First-principles data

Compound; Symmetry; Method; Result
silver(II) triflate (AgC2S2O6F6); P-1; r²SCAN+rVV10 shifted to the HSE06 gap; "589 nm refractive index for polarization 44° off the c-axis 1.59; 589 nm refractive index for polarization 48° off the c-axis 1.93; principal refractive index at 589 nm (6° from a) 2.90"
Pb2Mn2CrO9; P-1; r²SCAN+U shifted to the HSE06 gap; "589 nm refractive index for polarization 48° off the c-axis 2.54; index of refraction at 37° to the b-axis for a wavelength of 589 nm 2.56; principal refractive index at 589 nm (25° from a) 2.67"
Nd4PdO7; P-1; r²SCAN shifted to the HSE06 gap; "index of refraction at 28° to the b-axis for a wavelength of 589 nm 2.07; principal refractive index at 589 nm (26° from a) 2.22; RI at 589 nm (along c) 2.37"
Rb6U2Mo4O21; P-1; r²SCAN shifted to the HSE06 gap + spin-orbit coupling; "principal refractive index at 589 nm (41° from a) 1.86; 589 nm refractive index for polarization 16° off the c-axis 1.88; index of refraction at 50° to the b-axis for a wavelength of 589 nm 1.89"
KAg2InF6; P21/c; r²SCAN shifted to the HSE06 gap; "refractive index approximately perpendicular to (001) at a wavelength of 589 nm 1.56; refractive index n along [010] at λ = 589 nm 1.57; principal refractive index at 589 nm (5° from a) 1.57"
Tl2AgCuS2; Ibam; r²SCAN+rVV10 shifted to the HSE06 gap; "n_a(589 nm) 3.65; refractive index n along [010] at λ = 589 nm 3.82; RI at 589 nm (along c) 4.01"
Cs4NaAg3F12; I4/mmm; r²SCAN shifted to the HSE06 gap; "ordinary refractive index at 589 nm 2.74; RI at 589 nm (along c) 4.99"
MgTeO4; Cmmm; r²SCAN shifted to the HSE06 gap; "n_a(589 nm) 1.96; refractive index n along [010] at λ = 589 nm 1.84; RI at 589 nm (along c) 1.96"
ScInO3; P6_3/mmc; r²SCAN shifted to the HSE06 gap; "ordinary refractive index at 589 nm 2.05; RI at 589 nm (along c) 2.00"
C10H10Cl2; P2_1; r²SCAN+rVV10 shifted to the HSE06 gap; "refractive index n along [010] at λ = 589 nm 1.78; principal refractive index at 589 nm (25° from a) 1.80; 589 nm refractive index for polarization 13° off the c-axis 1.87"
LaTmS3; Pnma; r²SCAN shifted to the HSE06 gap; "n_a(589 nm) 2.75; refractive index n along [010] at λ = 589 nm 2.74; RI at 589 nm (along c) 2.70"
BiCdFeO4; Cmcm; r²SCAN+U shifted to the HSE06 gap; "n_a(589 nm) 2.33; refractive index n along [010] at λ = 589 nm 2.44; RI at 589 nm (along c) 2.41"
Ba2AgF6; Cmce; r²SCAN shifted to the HSE06 gap; "n_a(589 nm) 1.70; refractive index n along [010] at λ = 589 nm 1.84; RI at 589 nm (along c) 1.77"
Sr2GeBr6; P21/c; r²SCAN+rVV10 shifted to the HSE06 gap; "principal refractive index at 589 nm (17° from a) 2.10; 589 nm refractive index for polarization 17° off the c-axis 2.12; refractive index n along [010] at λ = 589 nm 2.13"
SrPuO5; C2/c; r²SCAN shifted to the HSE06 gap; "refractive index n at 589 nm for polarisation normal to (100) 2.18; refractive index n along [010] at λ = 589 nm 2.28; RI at 589 nm (along c) 2.46"
C3H8N2O; P2_1/c; r²SCAN+rVV10 shifted to the HSE06 gap; "refractive index at 589 nm nearly normal to the bc plane 1.54; refractive index n along [010] at λ = 589 nm 1.58; 589 nm refractive index for polarization 6° off the c-axis 1.63"
C14H8AgN5; C2/c; r²SCAN+rVV10 shifted to the HSE06 gap; "589 nm refractive index for polarization 41° off the c-axis 1.67; refractive index n along [010] at λ = 589 nm 2.04; principal refractive index at 589 nm (48° from a) 2.14"
C18H12N4; P-1; r²SCAN+rVV10 shifted to the HSE06 gap; "589 nm refractive index for polarization 53° off the c-axis 1.56; index of refraction at 41° to the b-axis for a wavelength of 589 nm 2.07; principal refractive index at 589 nm (31° from a) 4.49"
ordered K1.5Na0.5MoO4; C2/c; r²SCAN shifted to the HSE06 gap; "refractive index at 589 nm nearly normal to the bc plane 1.79; refractive index n along [010] at λ = 589 nm 1.80; 589 nm refractive index for polarization 6° off the c-axis 1.82"
Sr3FeRhO6; R-3c; r²SCAN+U shifted to the HSE06 gap; "ordinary refractive index at 589 nm 2.11; RI at 589 nm (along c) 2.47"
Li3Fe3CrO8; C2/m; r²SCAN+U shifted to the HSE06 gap; "589 nm refractive index for polarization 45° off the c-axis 2.07; principal refractive index at 589 nm (10° from a) 2.42; refractive index n along [010] at λ = 589 nm 2.95"
C13H11NNiO6; P-1; r²SCAN+rVV10 shifted to the HSE06 gap; "589 nm refractive index for polarization 31° off the c-axis 1.67; index of refraction at 17° to the b-axis for a wavelength of 589 nm 1.81; principal refractive index at 589 nm (45° from a) 1.94"
NaLu(CO3)2; C2/c; r²SCAN shifted to the HSE06 gap; "589 nm refractive index for polarization 27° off the c-axis 1.52; refractive index n along [010] at λ = 589 nm 1.70; principal refractive index at 589 nm (44° from a) 1.71"
Pd3Se2S; P42/mbc; r²SCAN shifted to the HSE06 gap; "ordinary refractive index at 589 nm 4.96; RI at 589 nm (along c) 5.00"
NaLaTe2O8; I-4; r²SCAN shifted to the HSE06 gap; "ordinary refractive index at 589 nm 1.93; RI at 589 nm (along c) 1.90"
MnInIBr2; P2_1/m; r²SCAN+U+rVV10 shifted to the HSE06 gap; "principal refractive index at 589 nm (25° from a) 2.28; refractive index n along [010] at λ = 589 nm 2.38; 589 nm refractive index for polarization 14° off the c-axis 2.45"
RbAlTe2; I4/mcm; r²SCAN+rVV10 shifted to the HSE06 gap; "ordinary refractive index at 589 nm 2.46; RI at 589 nm (along c) 2.70"
C8H18N2O4; P-1; r²SCAN+rVV10 shifted to the HSE06 gap; "index of refraction at 14° to the b-axis for a wavelength of 589 nm 1.53; principal refractive index at 589 nm (47° from a) 1.59; principal refractive index at 589 nm (44° from a) 1.65"
ordered PbTe0.5Se0.5; R-3m; r²SCAN+rVV10 shifted to the HSE06 gap; "ordinary refractive index at 589 nm 6.85; RI at 589 nm (along c) 6.61"
SrCu2SnSe4; I222; r²SCAN+rVV10 shifted to the HSE06 gap; "n_a(589 nm) 3.42; refractive index n along [010] at λ = 589 nm 3.17; RI at 589 nm (along c) 2.99"
CsKCuSb; Cmcm; r²SCAN+rVV10 shifted to the HSE06 gap; "n_a(589 nm) 2.68; refractive index n along [010] at λ = 589 nm 3.06; RI at 589 nm (along c) 3.74"
Mg3PN; P2_1/m; r²SCAN shifted to the HSE06 gap; "refractive index at 589 nm nearly normal to the bc plane 2.54; refractive index n along [010] at λ = 589 nm 2.63; 589 nm refractive index for polarization 5° off the c-axis 2.65"